Computed values

compound; space group; functional; ΔE_f [eV atom⁻¹]
Cs2SiSe2S; C2/m; r2SCAN+rVV10; -1.25
NiPd4Pt; C2/m; DFT-r2SCAN; -0.03